Calculated properties

## Ca₂Ru₂SiSn in P4mm
DFT-r2SCAN results
real permittivity ε′ at 633 nm: 5.0
ε″(633 nm): 15

## Ag8SiS6 in Pna21
DFT-r2SCAN results
conduction-band density-of-states effective mass: 0.24 mₑ
300 K effective density of conduction-band states NC: 3e+18 cm^-3
splitting between the lowest and second-lowest conduction bands: 0.91 eV
hole effective mass mp*: 2.6 mₑ
DOS effective mass m*_DOS (holes): 2.5 mₑ
effective density of states in the valence band at 300 K: 1e+20 cm^-3